Q: What does TASK give for a C vacancy with added 4 H near the interface of SiO2 on the polar faces of 4H-SiC (interface 1 (SiO₂ on the silicon face, (0001), of 4H-SiC), 3.8 Å into the 4H-SiC) (remark: one site in one model; one charge is only metastable; the same calculation in HSE06 missed its lab check)?
A: The (+1/0) charge transition level above the VBM of 4H-SiC is -0.76 eV.